Computed values

We ran PBEsol at r²SCAN's lattice on the C-Sn pair (C(Si)–Sn(Si)) in low quartz (silicon dioxide) (defect charge +1, C1 point symmetry) and found that its mean C–O distance (defect C to 3 O neighbours) is 1.286 angstrom.